DFT results

Calculations on Sn3Bi2Se6 (P-31m) with MACE-MPA-0 (machine-learned potential) yield a volume of 30.1 Å³/atom.